Relaxed structures from a DFT study of cyclo[CH2CH2CH2CH2CH2CH] adsorbed on Al/Ru-terminated RuAl(110)

They can include metastable forms and reference structures, such as a clean host or a free molecule. Learned potentials proposed many of the starting structures, and made any amorphous part.

A slab (Al32C6H11Ru32), relaxed in rev-vdW-DF2 with the first 32 atoms held:
81
Lattice="10.3674 0 0 -3.4558 9.7744 0 0 0 25" pbc="T T F"
Ru 0.864 1.222 6
Al 3.456 1.222 6
Ru 6.048 1.222 6
Al 8.639 1.222 6
Al 0 3.665 6
Ru 2.592 3.665 6
Al 5.184 3.665 6
Ru 7.776 3.665 6
Ru -0.864 6.109 6
Al 1.728 6.109 6
Ru 4.32 6.109 6
Al 6.912 6.109 6
Al -1.728 8.553 6
Ru 0.864 8.553 6
Al 3.456 8.553 6
Ru 6.048 8.553 6
Al 0 0 8.116
Ru 2.592 0 8.116
Al 5.184 0 8.116
Ru 7.776 0 8.116
Ru -0.864 2.444 8.116
Al 1.728 2.444 8.116
Ru 4.32 2.444 8.116
Al 6.912 2.444 8.116
Al -1.728 4.887 8.116
Ru 0.864 4.887 8.116
Al 3.456 4.887 8.116
Ru 6.048 4.887 8.116
Ru -2.592 7.331 8.116
Al 0 7.331 8.116
Ru 2.592 7.331 8.116
Al 5.184 7.331 8.116
Ru 0.873 1.218 10.199
Al 3.455 1.226 10.225
Ru 6.044 1.224 10.207
Al 8.64 1.228 10.207
Al 0.001 3.659 10.214
Ru 2.587 3.67 10.218
Al 5.181 3.671 10.234
Ru 7.761 3.663 10.193
Ru -0.864 6.113 10.209
Al 1.734 6.114 10.214
Ru 4.329 6.101 10.202
Al -1.734 8.528 10.245
Ru 0.857 8.558 10.202
Al 3.448 8.551 10.211
Ru 6.052 8.555 10.208
Al 6.921 6.123 10.257
Al -1.669 4.832 12.232
Al 5.164 0.009 12.339
Ru 7.756 0.031 12.29
Al 1.723 2.435 12.348
Ru 4.307 2.448 12.309
Ru 9.506 2.407 12.3
Al 6.891 2.477 12.326
Ru 0.902 4.885 12.309
Al 0.003 7.338 12.302
Ru 2.584 7.339 12.304
Al 5.148 7.368 12.268
Al 6.905 9.748 12.294
Ru -0.881 9.772 12.306
Al 3.498 4.904 12.358
Ru 6.068 4.934 12.381
Ru -2.553 7.227 12.57
H -2.83 8.111 14.113
H 6.348 5.282 14.255
C 7.377 5.825 14.251
H 8.495 3.965 14.622
H -0.007 5.492 14.583
C 7.202 7.192 14.854
H 6.147 7.452 15.032
H -0.438 7.717 15.037
C 8.324 4.95 15.097
C -0.702 5.592 15.454
C -0.835 7.075 15.847
H 7.772 4.724 16.031
C -2.289 7.478 16.081
H -0.239 5.003 16.262
H -2.358 8.547 16.34
H -0.23 7.301 16.738
H 7.653 6.916 16.932

A slab (Al32C6H11Ru32), relaxed in rev-vdW-DF2 with the first 32 atoms held:
81
Lattice="10.3674 0 0 -3.4558 9.7744 0 0 0 25" pbc="T T F"
Ru 0.864 1.222 6
Al 3.456 1.222 6
Ru 6.048 1.222 6
Al 8.639 1.222 6
Al 0 3.665 6
Ru 2.592 3.665 6
Al 5.184 3.665 6
Ru 7.776 3.665 6
Ru -0.864 6.109 6
Al 1.728 6.109 6
Ru 4.32 6.109 6
Al 6.912 6.109 6
Al -1.728 8.553 6
Ru 0.864 8.553 6
Al 3.456 8.553 6
Ru 6.048 8.553 6
Al 0 0 8.116
Ru 2.592 0 8.116
Al 5.184 0 8.116
Ru 7.776 0 8.116
Ru -0.864 2.444 8.116
Al 1.728 2.444 8.116
Ru 4.32 2.444 8.116
Al 6.912 2.444 8.116
Al -1.728 4.887 8.116
Ru 0.864 4.887 8.116
Al 3.456 4.887 8.116
Ru 6.048 4.887 8.116
Ru -2.592 7.331 8.116
Al 0 7.331 8.116
Ru 2.592 7.331 8.116
Al 5.184 7.331 8.116
Ru 0.867 1.219 10.207
Al 3.457 1.218 10.225
Ru 6.039 1.225 10.199
Al 8.639 1.215 10.207
Al 0.009 3.667 10.211
Ru 2.599 3.66 10.202
Al 5.191 3.689 10.245
Ru 7.772 3.662 10.208
Ru -0.873 6.117 10.201
Al 1.722 6.103 10.214
Ru 4.32 6.105 10.21
Al -1.725 8.547 10.234
Ru 0.869 8.548 10.218
Al 3.455 8.559 10.214
Ru 6.062 8.554 10.194
Al 6.902 6.095 10.257
Al 5.125 7.385 12.234
Al 5.189 0.008 12.348
Ru 7.773 0.035 12.301
Ru -0.843 2.412 12.29
Al 1.749 2.435 12.339
Ru 4.338 2.445 12.307
Al 6.919 2.468 12.293
Al -1.689 4.85 12.265
Ru 0.873 4.879 12.304
Al 3.455 4.879 12.303
Ru 2.554 7.332 12.308
Al -3.436 9.74 12.327
Ru -0.851 9.77 12.309
Al -0.043 7.314 12.358
Ru 7.755 7.283 12.382
Ru 6.012 4.99 12.569
H 6.306 4.101 14.107
C 6.457 6.385 14.252
H 7.483 6.936 14.254
H 3.472 6.692 14.607
H 5.325 8.234 14.632
C 6.645 5.017 14.848
H 3.929 4.469 15.046
H 7.704 4.762 15.016
C 5.508 7.25 15.105
C 4.175 6.595 15.47
C 4.323 5.111 15.857
H 6.064 7.48 16.035
C 5.782 4.721 16.082
H 5.863 3.653 16.338
H 3.715 7.176 16.285
H 3.725 4.877 16.75
H 6.208 5.286 16.93

A slab (Al32C6H11Ru32), relaxed in rev-vdW-DF2 with the first 32 atoms held:
81
Lattice="10.3674 0 0 -3.4558 9.7744 0 0 0 25" pbc="T T F"
Ru 0.864 1.222 6
Al 3.456 1.222 6
Ru 6.048 1.222 6
Al 8.639 1.222 6
Al 0 3.665 6
Ru 2.592 3.665 6
Al 5.184 3.665 6
Ru 7.776 3.665 6
Ru -0.864 6.109 6
Al 1.728 6.109 6
Ru 4.32 6.109 6
Al 6.912 6.109 6
Al -1.728 8.553 6
Ru 0.864 8.553 6
Al 3.456 8.553 6
Ru 6.048 8.553 6
Al 0 0 8.116
Ru 2.592 0 8.116
Al 5.184 0 8.116
Ru 7.776 0 8.116
Ru -0.864 2.444 8.116
Al 1.728 2.444 8.116
Ru 4.32 2.444 8.116
Al 6.912 2.444 8.116
Al -1.728 4.887 8.116
Ru 0.864 4.887 8.116
Al 3.456 4.887 8.116
Ru 6.048 4.887 8.116
Ru -2.592 7.331 8.116
Al 0 7.331 8.116
Ru 2.592 7.331 8.116
Al 5.184 7.331 8.116
Ru 0.849 1.22 10.194
Al 3.456 1.216 10.214
Ru 6.043 1.227 10.218
Al 8.636 1.228 10.235
Ru 2.592 3.67 10.21
Al 5.189 3.671 10.214
Ru 7.785 3.657 10.201
Ru -0.861 6.112 10.208
Al 1.721 6.085 10.245
Ru 4.313 6.115 10.202
Al 6.903 6.107 10.211
Ru 0.873 8.55 10.199
Al -1.728 8.559 10.207
Al 3.455 8.557 10.225
Ru 6.044 8.555 10.207
Al 0.01 3.68 10.258
Al 1.787 2.39 12.234
Ru 7.763 0.004 12.31
Al 10.347 0.034 12.327
Ru 4.358 2.442 12.308
Al 3.458 4.895 12.303
Ru 6.039 4.896 12.304
Al 8.602 4.925 12.266
Al -0.008 7.306 12.293
Ru 2.574 7.329 12.307
Al 5.163 7.34 12.339
Ru 7.755 7.362 12.29
Ru -0.862 9.739 12.301
Al 1.722 9.766 12.348
Ru -0.843 2.491 12.382
Al 6.955 2.46 12.358
Ru 0.901 4.784 12.57
H 0.614 5.674 14.108
H -0.573 2.843 14.255
C 0.455 3.39 14.253
H 1.579 1.536 14.633
H 3.438 3.071 14.605
C 0.272 4.758 14.85
H -0.785 5.018 15.019
H 2.993 5.295 15.047
C 1.401 2.521 15.105
C 2.737 3.171 15.47
C 2.595 4.655 15.857
H 0.845 2.293 16.037
C 1.138 5.051 16.082
H 3.196 2.587 16.283
H 1.062 6.12 16.338
H 3.194 4.886 16.751
H 0.71 4.489 16.931

A slab (Al32C6H11Ru32), relaxed in rev-vdW-DF2 with the first 32 atoms held:
81
Lattice="10.3674 0 0 -3.4558 9.7744 0 0 0 25" pbc="T T F"
Ru 0.864 1.222 6
Al 3.456 1.222 6
Ru 6.048 1.222 6
Al 8.639 1.222 6
Al 0 3.665 6
Ru 2.592 3.665 6
Al 5.184 3.665 6
Ru 7.776 3.665 6
Ru -0.864 6.109 6
Al 1.728 6.109 6
Ru 4.32 6.109 6
Al 6.912 6.109 6
Al -1.728 8.553 6
Ru 0.864 8.553 6
Al 3.456 8.553 6
Ru 6.048 8.553 6
Al 0 0 8.116
Ru 2.592 0 8.116
Al 5.184 0 8.116
Ru 7.776 0 8.116
Ru -0.864 2.444 8.116
Al 1.728 2.444 8.116
Ru 4.32 2.444 8.116
Al 6.912 2.444 8.116
Al -1.728 4.887 8.116
Ru 0.864 4.887 8.116
Al 3.456 4.887 8.116
Ru 6.048 4.887 8.116
Ru -2.592 7.331 8.116
Al 0 7.331 8.116
Ru 2.592 7.331 8.116
Al 5.184 7.331 8.116
Ru 0.861 1.217 10.213
Ru 6.037 1.232 10.201
Al 8.631 1.212 10.208
Al 0.001 3.675 10.209
Ru 2.605 3.664 10.197
Al 5.183 3.661 10.236
Ru 7.778 3.661 10.215
Ru -0.876 6.113 10.197
Al 1.725 6.1 10.208
Ru 4.321 6.109 10.207
Al 6.91 6.106 10.225
Ru 0.862 8.549 10.207
Ru 6.058 8.55 10.208
Al -1.72 8.578 10.244
Al 3.466 8.558 10.212
Al 3.446 1.208 10.255
Al 1.656 2.491 12.243
Al -0.001 0.002 12.332
Ru 7.787 0 12.308
Ru 9.452 2.451 12.287
Al -1.729 4.901 12.347
Ru 0.855 4.917 12.304
Al 3.471 4.856 12.326
Ru 6.056 4.885 12.309
Ru -2.575 7.336 12.304
Al 0.011 7.349 12.289
Ru 2.614 7.302 12.287
Al 5.204 7.326 12.341
Al 1.769 9.738 12.266
Ru 4.289 2.397 12.383
Al 6.857 2.43 12.358
Ru 2.564 0.09 12.558
H -0.62 8.954 14.073
C 2.985 1.484 14.246
H 4.011 2.025 14.283
H 1.996 3.38 14.725
C 3.14 0.105 14.827
H 0.979 1.959 14.986
H 0.736 9.623 15.043
C 2.012 2.336 15.084
H -2.278 9.627 15.685
C -1.23 9.597 16.021
H -1.05 8.577 16.395
C 2.449 2.306 16.558
H 3.449 2.764 16.631
C 2.47 0.864 17.122
H 1.77 2.946 17.144
H 3.44 0.66 17.603
H 1.704 0.741 17.902

A slab (Al32C6H11Ru32), relaxed in rev-vdW-DF2 with the first 32 atoms held:
81
Lattice="10.3674 0 0 -3.4558 9.7744 0 0 0 25" pbc="T T F"
Ru 0.864 1.222 6
Al 3.456 1.222 6
Ru 6.048 1.222 6
Al 8.639 1.222 6
Al 0 3.665 6
Ru 2.592 3.665 6
Al 5.184 3.665 6
Ru 7.776 3.665 6
Ru -0.864 6.109 6
Al 1.728 6.109 6
Ru 4.32 6.109 6
Al 6.912 6.109 6
Al -1.728 8.553 6
Ru 0.864 8.553 6
Al 3.456 8.553 6
Ru 6.048 8.553 6
Al 0 0 8.116
Ru 2.592 0 8.116
Al 5.184 0 8.116
Ru 7.776 0 8.116
Ru -0.864 2.444 8.116
Al 1.728 2.444 8.116
Ru 4.32 2.444 8.116
Al 6.912 2.444 8.116
Al -1.728 4.887 8.116
Ru 0.864 4.887 8.116
Al 3.456 4.887 8.116
Ru 6.048 4.887 8.116
Ru -2.592 7.331 8.116
Al 0 7.331 8.116
Ru 2.592 7.331 8.116
Al 5.184 7.331 8.116
Ru 0.85 1.223 10.198
Al 3.451 1.223 10.223
Ru 6.036 1.227 10.216
Al 8.628 1.218 10.225
Ru 2.593 3.675 10.202
Al 5.188 3.668 10.223
Ru 7.788 3.661 10.208
Ru -0.866 6.115 10.218
Al 1.718 6.1 10.222
Ru 4.318 6.121 10.196
Al 6.907 6.105 10.212
Ru 6.043 8.548 10.202
Al -1.728 8.562 10.212
Ru 0.866 8.555 10.207
Al 3.453 8.562 10.213
Al 0.008 3.682 10.254
Al 1.756 2.414 12.244
Ru 4.338 2.432 12.338
Al 6.915 2.448 12.344
Ru 9.481 2.434 12.325
Al -1.715 4.888 12.304
Al 3.5 4.896 12.275
Ru 6.069 4.899 12.306
Ru -2.589 7.334 12.297
Al 0.018 7.299 12.314
Ru 2.596 7.323 12.292
Al 5.185 7.332 12.337
Ru -0.868 9.747 12.314
Al 1.717 9.759 12.342
Ru 4.3 9.76 12.316
Al 6.891 9.77 12.304
Ru 0.93 4.785 12.481
H -0.399 2.471 14.415
H 3.692 2.862 14.431
H 1.676 1.151 14.455
C 1.138 4.058 14.503
H 0.429 4.938 14.548
H 2.912 5.268 14.878
C 0.44 2.83 15.088
C 2.399 4.389 15.301
C 1.363 1.648 15.407
C 3.344 3.202 15.456
H 0.799 0.877 15.958
H -0.091 3.125 16.017
H 4.261 3.498 15.988
H 3.304 1.167 16.23
C 2.638 2.041 16.152
H 2.086 4.691 16.325
H 2.391 2.351 17.184
